Computed values

[GFN1-xTB (tight binding)] Co2 Ni1 Pt1 Si4 in Pm, -1.5% equibiaxial strain in (001), other strain components zero (remark: doubtful: it relaxed to a cell whose proportions differ from the given one's by over 8%): energy relative to the unstrained cell = 5.476 meV/atom, mean in-plane stress, positive in tension = -5.032 GPa